Computed values

Within transition-state theory on ωB97M-V//r2SCAN+rVV10, the reaction O-H* + AlCl3 → O-AlCl2* + HCl at a full inhibitor layer of (dimethylamino)trimethylsilane (bound by SiMe3(NMe2) + H* → SiC3H9* + C2H7N; 2.8 per nm²), less one molecule per cell, on amorphous SiO$_2$ with 4.1×10¹⁴ OH/cm² (1.45 nm² cell, gas at 10 Pa) (remark: not checked against measurements; one patch of a glass that a learned potential made; the slab has a lower form; with estimated vibrations) is found to have an E$_a$(from adsorbed state, 250 °C) in the Arrhenius rate law of 0.69 eV, a base-10 logarithm of the unimolecular rate constant from the adsorbed state in s⁻¹ at 250 °C of 6.4, a base-10 logarithm of the reverse rate coefficient in s⁻¹ at 250 °C of 7.3, a k$_B$ T² d ln k$_{des}$/dT for the gaseous product at 250 °C of 0.28 eV, a common logarithm of k$_{des}$ in s⁻¹ for the volatile product at 250 °C of 13.0 and a log10 of the reaction probability at 250 °C of 0.0.